First-principles data

mTASK gives the (010) surface of Cs2PdS2 (Immm) (14.7 Å film) an EA of 1.91 eV.

optPBE-vdW gives Ga<sub>2</sub>SiSe(110) (I-42d) (slab thickness = 6.0 Å) an EA of 4.88 eV.

optPBE-vdW predicts that YAgSSe(100) (P2<sub>1</sub>) (slab thickness = 12.5 Å) has an EA of 3.96 eV.

HSE06 predicts that Mg<sub>2</sub>CdZn<sub>2</sub>Se<sub>5</sub>(100) (Imm2) (slab thickness = 4.1 Å) has an EA of 3.13 eV.

r2SCAN gives the (11-20) surface of CsY2TlSe4 (P-6m2) (8.3 Å film) an EA of 2.22 eV.

PBEsol gives the (010) surface of Mg2Ta2O7 (P-1) (10.3 Å film) an EA of 2.63 eV.

PBEsol predicts that K<sub>2</sub>CuNbSe<sub>4</sub>(010) (Fddd) (slab thickness = 13.4 Å) has an EA of 3.35 eV.

PBEsol predicts that ScAgTe<sub>2</sub>(001) (P-42<sub>1</sub>m) (slab thickness = 9.1 Å) has an EA of 4.07 eV.

PBEsol predicts that a neutral H vacancy in a sheet of H3OBr (35-atom cell) (remark: doubtful) has an EA of 6.52 eV.

r2SCAN gives the (010) surface of CaBiO2Cl (P21/m) (4.1 Å film) an EA of 2.76 eV.

PBEsol predicts that AgCuS(100) (Pnma) (slab thickness = 15.9 Å) has an EA of 3.21 eV.

HSE06 predicts that delafossite ScAgO<sub>2</sub>(11-20) (R-3m) (slab thickness = 4.8 Å) has an EA of 1.97 eV.

LDA gives YSO(110) (Cmce) (slab thickness = 10.2 Å) an EA of 2.77 eV.

HSE06 gives KNaTl<sub>2</sub>O<sub>2</sub>(010) (Cm) (slab thickness = 5.3 Å) an EA of 2.16 eV.

BLYP+D3(BJ) gives the (11-20) surface plane of RbLi2BiCl6 (No. 148) (9.9 Å film) (remark: doubtful: the cell's symmetry or starting geometry may have kept it from a lower structure) an EA of 3.52 eV.

HSE06 gives Y<sub>6</sub>NiBr<sub>10</sub>(001) (P-1) (slab thickness = 8.3 Å) an EA of 3.01 eV.

rVV10 predicts that a freestanding sheet of In<sub>2</sub>SeS (P6<sub>3</sub>mc) (4 layers thick) has an EA of 5.12 eV.

HSE03 predicts that the (100) surface of MnZn2N3 (Cmc21) (9.4 Å film) (remark: not the ground state; doubtful: this k-mesh is coarse for a metal) has an EA of 4.28 eV.

SG4 gives a sheet of Bi5SbS4Te5 (Cm) (2 layers) an EA of 4.64 eV.

rev-vdW-DF2 predicts that GeSiC(110) (I4<sub>1</sub>md) (slab thickness = 7.1 Å) has an EA of 4.81 eV.

AM05 gives the (010) surface of BaCuBiSe3 (P21/m) (6.2 Å film) an EA of 3.10 eV.

HSE06 predicts that a neutral Br vacancy (next to 1 Ca and 2 Pb) in a sheet of Ca2PbBr6 (27-atom cell) (remark: doubtful) has an EA of 4.18 eV.

HSE12s predicts that the (100) surface of Mg2AgAlS4 (I-42m) (14.2 Å film) has an EA of 4.47 eV.

PBEsol+D3 predicts that LaBiO<sub>2</sub>Se(010) (P2<sub>1</sub>/m) (slab thickness = 4.1 Å) has an EA of 2.09 eV.